Simulation summary

Q: What does r2SCAN+rVV10 give for the (111) surface of delta-YH2 in Fm-3m?
A: The WF is 2.90 eV.

Task: estimate the r2SCAN result for the (112) surface of LaMg₆Zn₂ in No. 123.
Answer: WF 3.72 eV

Q: What does r2SCAN give for the (221) surface of Mg₇Pd₂Ga₂ in No. 12?
A: The WF is 3.80 eV.

Task: estimate the r2SCAN result for the (112̄3) surface of YScAl in No. 194.
Answer: WF 3.35 eV